First-principles data

According to PET-MAD-S 1.6 (machine-learned potential), Au4Pb2As2PSb (Cm) has a highest Gamma-point phonon wavenumber of the calculated cell of 385.3 1/cm.

At the PET-MAD-S 1.6 (machine-learned potential) level, TaWSi4 (F222) shows a highest Gamma-point phonon wavenumber of the calculated cell of 431.8 1/cm.